Computed values

We ran HISS on Y4Sc4CdIn23 intermetallic (space group I4/mmm, tetragonal) and found that its DOS within ~0.4 eV of E_F is 0.359 states/eV per atom.

When HgZn2Te3 (space group Imm2) is calculated with r²SCAN, the mean atomic volume is 31 Å3/atom.